* tetragonal Ti4MoN5 (space group I4/m, no. 87): r²SCAN modulus of rigidity (G) 173 GPa, Young's modulus E 437 GPa
* triclinic Ni2V4MoO15 (space group P-1, no. 2): r2SCAN+U+rVV10 E_f -2.0 eV/atom
* orthorhombic NbPt2 (1 0 1) (space group Immm, no. 71): RPBE ΔE_H (RPBE) -0.26 eV, RPBE Ead(CO) -1.07 eV, RPBE-calculated ΔE_ads(H) − ΔE_ads(CO) 0.81 eV
* orthorhombic LiInSe2: r2SCAN+rVV10 volume 26 Å3/atom